Computed values

At the r2SCAN meta-GGA level, a Mn atom occupying an In lattice site in monoclinic ordered In$_{0.125}$Al$_{0.875}$N (Cm) (an ordered alloy) shows a distance from the Mn atom to its nearest neighbour, N (charge +2) of 1.81 Å, a displacement of the Mn atom from the lattice site (charge +2) of 0.03 Å, a distance from the Mn atom to its nearest neighbour, N (charge +1) of 1.88 Å, a displacement of the Mn atom from the lattice site (charge +1) of 0.04 Å, a distance from the Mn atom to its nearest neighbour, N (charge 0) of 1.94 Å and a displacement of the Mn atom from the lattice site (charge 0) of 0.02 Å.